First-principles data

When a surface Zn atom (bonded to 3 O, and to O of the adsorbate; 1.2 Å below the adsorbate-free surface's top heavy atom) beside the adsorbed product of the step O-Sn(OMe)3* + H2O → O-Sn(OH)(OMe)2* + MeOH (earlier: Sn(OMe)4 monomer binds at O-H and loses OMe as MeOH) on hydroxylated wz-ZnO(0001) (5.6 μ-OH nm⁻²) (coverage 0.92 per nm²) is calculated with HSE06 ΔSCF on r2SCAN+rVV10 geometries (remark: its lab check passed, but had no case like this; the slab has an unscreened polarization field; the slab's own field lowers the top's lines by roughly 0.2 eV against the substrate's; the product may have lower forms), the Zn 2p3/2 binding energy shift relative to the substrate peak is 0.38 eV.